Crystal  System  Functional  Remark  Energy of a triplet state above the singlet [eV]
a free-standing (101) film of 12 cation layers cut from polar orthorhombic (Pca21) HfO2  polar axis c, bare  r2SCAN+rVV10  not checked against measurements; only metastable; rough; far above the gap, so probably not the lowest triplet  4.3
free-standing (111) slab of monoclinic (P21/c) Hf0.5Zr0.5O2 with 5 cation layers  4 additional O incorporated as peroxide at each surface, cell area 49 Å², Hf and Zr on alternating atomic planes  r2SCAN+rVV10  not checked against measurements; rough  3.4